First-principles data

| Compound | Symmetry | Method | Formation enthalpy [eV atom⁻¹] |
|---|---|---|---|
| Cu2Ag2In | Cm | SG4 | 0.02 |
| tetragonal K₂BaPtO₄ | I4̄m2 | AM05 | -1.52 |
| trigonal ordered Ga₀.₅Al₁.₅NP | P3m1 | MS1 | -0.57 |
| Rh2CoSb | I4/mmm | SevenNet-l3i5 (machine-learned potential) | -0.21 |
| tetragonal Hf₃RuIn₂ | P4/mmm | r²SCAN | -0.39 |
| orthorhombic Hf₂ZrWN₄ | Pmm2 | GGA-PBEsol | -1.44 |
| LiAg2SbS4 | I-4 | HSE06 | -0.44 |
| orthorhombic CsMgZn₃Bi₃ | Pmm2 | SG4 | -0.07 |